crystal & case & theory & Ga-As bond length (min) [angstrom] & longest Ga–As bond [angstrom] & Ga–N bond length to the adsorbate [angstrom] \\
\hline
bare GaAs(110) & surface Ga atom (bonded to 3 As, and to N of the adsorbate; 0.4 Å below the adsorbate-free surface's top heavy atom) beside intact adsorbed N2H4, coverage 0.74 per nm² & r2SCAN+rVV10 & 2.44 & 2.46 & 2.10 \\